Compound	Space group	System	Theory	Remark	Result
Nb2CO2	-	sheet, +2% biaxial strain in its plane	r2SCAN	-	D(E) averaged from about 0.2 eV below to about 0.2 eV above E_F 0.190 states/eV per atom; strain energy 15.79 meV atom⁻¹; average in-plane stress (tensile positive) 7.329 N/m
MoWNbS₆	-	2D slab	PBEsol	-	D(E) averaged from about 0.2 eV below to about 0.2 eV above E_F 0.356 states/eV per atom
PtCo₂Ir	C2/m	(001) plane strained biaxially by -1%	PBEsol	-	D(E) averaged from about 0.2 eV below to about 0.2 eV above E_F 1.298 states/eV per atom; average electron speed at the Fermi level 3.128 10⁵ m/s; electron spin polarization in an energy window around E_F -22.77 %; largest atomic spin magnetic moment 1.683 μB; strain energy 3.991 meV atom⁻¹; mean in-plane normal stress in the tension-positive convention -4.864 GPa
TaScMg₂	Pmm2	(001) plane strained biaxially by +2%	r2SCAN	-	D(E) averaged from about 0.2 eV below to about 0.2 eV above E_F 0.866 states/eV per atom
ZrMn2	Fd-3m	-	r2SCAN	doubtful	D(E) averaged from about 0.2 eV below to about 0.2 eV above E_F 0.790 states/eV per atom; electron spin polarization in an energy window around E_F -22.07 %; largest atomic spin magnetic moment 3.074 μB
TiHfSi₂	Cmmm	-	r2SCAN	-	D(E) averaged from about 0.2 eV below to about 0.2 eV above E_F 0.448 states/eV per atom
RuTi	P4/nmm	-	r2SCAN+rVV10	-	D(E) averaged from about 0.2 eV below to about 0.2 eV above E_F 0.726 states/eV per atom; average electron speed at the Fermi level 3.551 10⁵ m/s
PdPt₅Ge₂Si	Amm2	(001) plane strained biaxially by +2.4%	PBEsol	-	D(E) averaged from about 0.2 eV below to about 0.2 eV above E_F 0.214 states/eV per atom; strain energy 8.650 meV atom⁻¹; mean in-plane normal stress in the tension-positive convention 3.797 GPa